Q: What does HSE06 give for Ge on In's site near the interface of amorphous HfO2 on amorphous In2O3 (3.1 Å into the amorphous In2O3 from interface 1) (remark: one site in one model; shallow levels aren't counted; includes a wider rearrangement of the stack)?
A: The preferred charge state for a Fermi level at the valence band top of amorphous In2O3 is 3 e and the stable charge state with the Fermi level at the conduction band minimum of a-In2O3 is 1 e.